Calculated properties

indium(III) phosphide (F-43m), ordered alloy formed by replacing 1 out of every 8 P atoms with Sb, F-43m In$_{8}$P$_{7}$Sb cell, zero net charge, [111] tensile loading, transverse and shear stresses relaxed by DFT (r2SCAN) => true tensile stress at 1% strain 1.04 GPa, true tensile stress at 2.5% strain 2.57 GPa, true tensile stress at 5% strain 5.04 GPa, true tensile stress at 7.5% strain 7.25 GPa, true tensile stress at 10% strain 9.15 GPa, true tensile stress at 12.5% strain 10.5 GPa
gas-phase dissociation LaH(OEt)2 → La(OEt)2 + H by ωB97M-V//ωB97X-D3(BJ) (remark: not checked against measurements) => BDE(0 K) 2.89 eV
reactant complex of the gas-phase abstraction Ti(N(CH3)2)2Cl2 + Cl → Ti(CH3NCH2)(N(CH3)2)Cl2 + HCl, doublet spin state by ωB97X-D3(BJ) => entropy minus the summed entropies of the isolated reactants, all at 1 bar and 298 K -113.4 J/(mol K), Ti···Cl separation in the additional bonding contact between the reactants 2.29 Å, Mayer bond order of the extra titanium–chlorine bond connecting the two reactant fragments 0.97, total Hirshfeld charge of the reactant 1 fragment 0.23 e, spin density summed over the first reactant's atoms 0.93
Ge diffusion along the symmetric tilt grain boundary of hcp Ru with boundary plane (10-12) and tilt axis [1-210] by RPBE (remark: the same calculation in r2SCAN missed its lab check) => segregation energy relative to the most stable site in bulk Ru (negative = favourable) -0.75 eV
P63mc phase of ZnO incorporating 2.6×10²¹ Mo atoms per cm³ in place of 6.25% of its Zn atoms, periodic array of neutral dopants, at the undoped r2SCAN lattice, site symmetry m by DFT (r2SCAN) (remark: not checked against measurements; another form is close in energy, and other methods may prefer it) => average Mo nearest-neighbor distance 2.042 Å, d$_{min}$(Mo–NN) 1.974 Å, longest bond length around Mo 2.095 Å, displacement Δr of Mo relative to the host lattice site 0.42 Å, M$_{tot}$ per dopant 3.04 μ_B, mean NN distance d$_{NN}$ of the replaced atom (undoped host) 1.973 Å
amorphous Al$_{2}$O$_{3}$ with fluorine, reconstructed, recoil ejection of O from the surface, O knocked outward at 0° to the surface normal, starting 2.28 Å below the highest atom, 2 O-Al bonds to the substrate, 1.11 nm² supercell at 0 K by RPBE on r2SCAN geometries (remark: not checked against measurements; a learned potential made the glass) => vertical dissociation energy for removing a neutral oxygen atom at fixed geometry 8.52 eV
reaction Pt(CH3)2(Cp)* → Pt(CH3)(Cp)* + CH3* on Pt(111) by r2SCAN+rVV10//rev-vdW-DF2 (remark: this method puts whole depositions too far uphill; an adsorbate's ring lies on the surface, and has nearly left its metal) => energy change of the surface reaction, each species adsorbed on its own -0.34 eV
TiN(111), with a full layer of NH in the places of the next N, reaction N-H* + Ta(NMe2)5 → N-Ta(NMe2)4* + HNMe2 (first ligand exchange), cell cross-section 0.93 nm² parallel to the surface by rev-vdW-DF2//r2SCAN+rVV10 (remark: not checked against measurements) => E$_{ads}$ before reaction (negative = bound) -0.81 eV, energy change on going from the separated reactants to the separated products 0.32 eV, energy of reaction from isolated reactants to isolated products, at the best site identified -0.42 eV, product-complex energy relative to the separated reactants (products adsorbed, not yet desorbed) 1.20 eV
reaction Hf(NH2)CpCl* → HfCpCl* + NH2* on Hf/N-terminated HfN(100) by rev-vdW-DF2 => d$_{TS}$(Hf-N), breaking bond 3.14 Å, ν$_{imag}$ of the transition state (magnitude, slab frozen) 222 cm-1, net charge on the adsorbate at the saddle point (Bader partitioning) -0.72 e, zero-point energy correction to the forward activation energy -0.03 eV
Ge dangling bond with mixed back-bonding (two Si, one Ge) near SiO$_{2}$-covered relaxed Si$_{0.75}$Ge$_{0.25}$(001), 0.9 Å into the Si0.75Ge0.25 from interface 1, total charge 0, reaction: Ge• + NH3 → Ge-NH2 + H by RPBE (remark: one path at one site in one model; the bonds that change differ from those named; the released atom ends up bonded, not free; no saddle lies above both ends; not checked against measurements) => relative energy of the transition state (zero: separated neutral dangling bond and NH$_{3}$ gas molecule) 1.66 eV
In dangling bond with two As and one O back bonds near the interface between Al$_{2}$O$_{3}$ and In-terminated InAs(001), 0.7 Å into the InAs from interface 2, the lower cation-terminated (001) face of InAs against Al2O3, total charge 0, reaction: In• + H2 → In-H + H by hybrid DFT (HSE06) (remark: one path at one site in one model; not checked against measurements) => reaction energy from isolated reactants to isolated products 2.15 eV
amorphous In-Ga-Zn oxide (In:Ga:Zn = 5:1:6), O atom (bonded to 2 In and 2 Zn at 1.99 to 2.20 Å), defect-free, quenched sample 7 by DFT (r2SCAN) (remark: such values missed their lab check; a learned potential made the glass) => ¹⁷O quadrupole coupling C_Q (eQV_zz/h) 2.15 MHz, η (EFG) 0.42
amorphous In-Ga oxide (In:Ga = 1:2), Ga atom (bonded to 5 O; 3.67 Å from the defect) at an O vacancy holding one H (charge -1; as H on metal; the missing O was bonded to 1 In and 2 Ga; nearest metals Ga at 1.7 Å, Ga at 1.9 Å, In at 2.2 Å, In at 3.2 Å and Ga at 3.5 Å) by DFT (r2SCAN) (remark: not checked against measurements; a learned potential made the glass; the structure isn't a minimum in HSE06; metals trap two of the electrons, and in HSE06 such forms are almost never as stable as charge +1; without the cell's charged background, about 0.2 eV higher per unit of positive charge; with the core hole its sign may differ) => Ga 1s binding energy shift in the initial-state approximation, relative to the Ga mean in the pristine film -0.49 eV, initial-state ΔBE(Ga 1s) vs. the same atom without the defect -0.09 eV
diffusion of the pair of substitutional C and a vacancy on Si sites along the Σ5 (310)[001] symmetric tilt grain boundary in fluorite CoSi2 by DFT (r2SCAN) (remark: not checked against measurements; a path might leave an antisite behind; a lower path may exist) => migration barrier E$_{m}$, [1-30] direction 3.71 eV
pre-reactive complex for the protonolysis reaction In(OH)$_{2}$F + H$_{2}$O → In(OH)$_{3}$ + HF in the gas phase, in the singlet electronic state by ωB97M-V//ωB97X-D3(BJ) (remark: not checked against measurements) => enthalpy at 298 K with respect to the infinitely separated reactants -76.8 kJ mol⁻¹
SiHI$_{2}$ on Si-terminated NbSi$_{2}$(10-12) with 5.2 I atoms per nm² preadsorbed, 1.53 nm² of surface per periodic cell by rev-vdW-DF2 (remark: this method missed its lab check on clean surfaces; the surface itself rearranges; an adsorbed state may be short-lived) => ΔΔE_ads vs. clean surface (positive = weaker binding) 0.67 eV
wurtzite gallium(III) nitride (P6$_{3}$mc), defect pair of a Ga vacancy defect and a Be dopant on a Ga site, charge -2, spin 1, about C1 symmetry, nucleus: Ga with 4 N at 1.93 to 1.97 Å, 1.93 Å from the atom with the most spin by PBEsol on HSE06 geometries => ⁶⁹Ga quadrupole coupling constant -12.7 MHz, spin density integrated over the atom's Voronoi cell 0.001 electrons
reaction Ir(CH2CHCHCH2)(Cp)* → Ir(CH2CHCHCH2)* + (Cp)* on Ir(111) precovered with 7.4 O per nm², 1.61 nm² of surface per periodic cell by harmonic transition-state theory on optB88-vdW//rev-vdW-DF2 (remark: the same calculation in rev-vdW-DF2 missed its lab check on clean surfaces' barriers; any barrier to entering the layer is left out; DFT didn't follow the whole path; may be too fast, as any rise to the separated fragments isn't counted) => log10(reaction probability per collision from the gas) at 300 °C, site blocking by the layer ignored -3.5
hydroxylated tetragonal SrTiO$_{3}$(001) (SrO termination, reconstructed) with Sr-Sr bridging OH and lattice OH, after replacing 3.3 OH per nm² with Cl, reaction OH(surface) + HCl(g) → Cl(surface) + H2O(g), simulation cell with a 1.21 nm² cross-section parallel to the surface by RPBE//r2SCAN+rVV10 (remark: not checked against measurements) => coverage-averaged reaction energy, 0 → this coverage -0.90 eV, incremental reaction energy, averaged from 1.7 per nm² up to this coverage -0.79 eV
SiO$_{2}$/Si$_{0.5}$Ge$_{0.5}$(001) strained to Si, O atom (bonded to 1 Si at 1.53 Å; 0.0 Å from the defect's centre; 5.5 Å into the amorphous SiO2 from the interface) at an O dangling bond (backed by one Si) (charge -1; 5.5 Å into the amorphous SiO2 from the interface) in a stack by PBEsol ΔSCF on HSE06 geometries (remark: atoms' shifts narrowly missed their lab check; one small model of the interface; the alloy is an ordered stand-in) => O 1s core-electron binding energy shift (ΔCEBE), zeroed at the interior average of the amorphous SiO$_{2}$ film without the defect -5.19 eV, oxygen 1s chemical shift excluding final-state screening, referred to the average photoemission line inside the amorphous SiO$_{2}$ film without the defect -4.64 eV, final-state contribution to the O 1s core-level shift relative to the mean line inside defect-free amorphous SiO$_{2}$ -0.55 eV
Ge(100)-(2×1), with one Br on each dimer atom, etch step (*Ge)2GeBr2 + H2O(g) → (*Ge)GeBr2(OH) + *GeH (H2O breaking the Ge-Ge back bond; once the site has reacted with 1 Br2), 1.28 nm² cell by HSE06-D3(BJ)//r2SCAN+rVV10 (remark: includes the strain of a crowded layer; its k-points omit Γ, so the gap may be too wide; one ligand starts as a bridge to another atom; other bonds change too) => calculated band gap of the thin slab with adsorbed products, including surface states 1.70 eV
gas-phase ion-pair formation e⁻ + SnMe2(OMe)2 → SnMe(OMe)2⁺ + CH3⁻ + e⁻ by CCSD(T)//ωB97X-D3(BJ) (remark: not checked against measurements) => thermodynamic energy threshold E$_{thr}$ at 0 K 9.86 eV
hexagonal lanthanum(III) oxide, Cu dopant on a La site, charge -1, spin 1/2, about Cs symmetry, nucleus: La with 7 O at 2.33 to 2.95 Å, 4.01 Å from the atom with the most spin by r2SCAN on HSE06 geometries => spin density integrated over the atom's Voronoi cell 0.004 electrons
gaseous NiHCl, name: chlorohydridonickel by G0W0@ωB97X-D3(BJ)//ωB97X-D3(BJ) (remark: not checked against measurements) => electron binding energy of occupied level 13, numbered downward from the highest with degenerate levels taken together 15.5 eV, electron binding energy of occupied level 14, numbered downward from the highest with degenerate levels taken together 15.9 eV, electron binding energy of occupied level 15, numbered downward from the highest with degenerate levels taken together 24.3 eV
polar orthorhombic (Pca21) ZrO2 with Nd on 6.25% of the cation sites and compensating vacancies on 1.56% of the O sites, (001) film at 0% biaxial strain, one quasi-random Zr30Nd2O63 cell, uniform polarization reversal with oxygen crossing the cation planes, through Pbcm by DFT (LDA) (remark: the same calculation in r2SCAN+rVV10 missed its lab check; real films switch at far lower fields) => ideal coercive field from the steepest point of the switching energy profile, forward 15.4 MV/cm, ideal coercive field from the steepest point of the switching energy profile, backward 14.8 MV/cm
antipolar orthorhombic Pbca HfO$_{2}$ with a scandium cation fraction of 6.25% and a compensating oxygen-vacancy concentration of 1.56% of O sites, lattice-matched to the polar phase's (001) plane under -1% biaxial strain, own minimum-energy orientation, cation disorder from a single Hf$_{30}$Sc$_{2}$O$_{63}$ SQS by HSE06 on r2SCAN+rVV10 geometries (remark: not checked against measurements) => calculated electronic band gap (counting any defect levels) 5.12 eV
baddeleyite-type hafnium dioxide, defect pair of a Sc dopant on a Hf site and a C dopant on an O site, charge +2, spin 1/2, on the O site with 3 Hf at a mean 2.08 Å, about C1 symmetry, nucleus: O with 1 C at 1.37 Å, 1 Hf at 2.17 Å and 1 Sc at 2.24 Å, 1.37 Å from the atom with the most spin by PBEsol on HSE06 geometries => isotropic hyperfine parameter a for ¹⁷O -5.84 MHz, axial component of the ¹⁷O hyperfine tensor, (A∥ − A$_{iso}$)/2 -21.2 MHz, quadrupolar coupling constant χ of oxygen-17 -6.87 MHz, spin density integrated over the atom's Voronoi cell 0.130 electrons
initially bare 4H-SiC(11-20) after adsorption of 0.9 HCl per nm², simulation cell with a 1.07 nm² cross-section parallel to the surface by r2SCAN+rVV10 => mean net atomic charge (Bader) before modification, surface Si that gains 1 added Cl neighbours 2.76 e, mean Bader charge of surface Si bonded to 1 added Cl, after modification 2.95 e, ⟨d(Si–C)⟩ of the intact back bonds before modification for surface Si bonded to 1 of the added Cl atoms 1.796 Å, post-modification average Si–C back-bond distance (unbroken bonds) at surface Si sites with 1 added Cl 1.864 Å
SiH(NMe2)3 adsorbed on fluorinated anatase TiO2(101), with 5.2 terminal F and 5.2 bridging F per nm², coverage 0.86 per nm², reacted: SiC6H19N3F (with F from the surface, unbound), 1 Si-H bond opened and 1 N-H bond formed by RPBE-D3//r2SCAN+rVV10 (remark: not checked against measurements; electrons probably enter the slab's conduction band, so it's sensitive to the cell and method; other products may be lower) => reactive adsorption energy E$_{ads}$ vs. gas-phase adsorbate (more negative = stronger binding) -2.55 eV
amorphous Ga-Zn mixed oxide with a molar Ga-to-Zn ratio of 2:1, O vacancy (charge +1; the missing O was bonded to 2 Ga and 1 Zn; nearest metals Ga at 1.8 Å, Zn at 1.9 Å, Ga at 2.2 Å, Ga at 2.7 Å and Zn at 3.3 Å) by LAK on r2SCAN geometries (remark: not checked against measurements; a learned potential made the glass; this form is never the stable one in HSE06) => rms width of the whole ESR spectrum from In, Ga and H hyperfine coupling 91.1 mT, square root of the second central moment of the full EPR spectrum due to In, Ga and H hyperfine interactions without the nucleus contributing most 4.9 mT, spin participation number divided by the number of atoms in the cell (N ≈ 170) 0.036
In$_{0.5}$Ga$_{0.5}$As(110) (clean surface), C atom (bonded to O and 2 C; one of 2 alike) of intact adsorbed acetylacetone (enol), at a coverage of 0.69/nm² by r2SCAN ΔSCF on r2SCAN+rVV10 geometries (remark: not checked against measurements; the alloy is an ordered stand-in) => initial-state part of the C 1s shift (relative to C bonded to O and 2 C in gaseous Hacac, C-O 1.25 Å, C-C 1.43 to 1.50 Å) 1.65 eV
the gas-phase protolysis ZrCl4 + PH3 → Zr(PH2)Cl3 + HCl by transition-state theory with Eckart tunneling on ωB97M-V//ωB97X-D3(BJ) (remark: this method missed its lab check on rates) => base-10 logarithm of the limiting high-pressure rate constant k$_{∞}$ in cm³ molecule⁻¹ s⁻¹ at 100 °C -33.9, base-10 logarithm of the limiting high-pressure rate constant k$_{∞}$ in cm³ molecule⁻¹ s⁻¹ at 200 °C -29.3, base-10 logarithm of the limiting high-pressure rate constant k$_{∞}$ in cm³ molecule⁻¹ s⁻¹ at 300 °C -26.3, base-10 logarithm of the limiting high-pressure rate constant k$_{∞}$ in cm³ molecule⁻¹ s⁻¹ at 400 °C -24.2